Calculated properties

When the neutral Va_Se defect in ordered Mg0.5Zn0.5Se [I-42d] (Se-rich) is calculated with HSE06, the formation energy is 4.07 eV.
When the (001) face of Zr4Au3 [I4/mmm] is calculated with r2SCAN, the surface energy is 1.34 J/m2.